DFT results

## LiRhS₂ [P3̄m1]
PET-OMAD-S (machine-learned potential) results
K0: 73 GPa

## Nb6C2O3N [Cm]
MACE-MPA-0 (machine-learned potential) results
remark: doubtful: it relaxed to a cell whose proportions differ from the given one's by over 8%
ΔHf: -1.2 eV per atom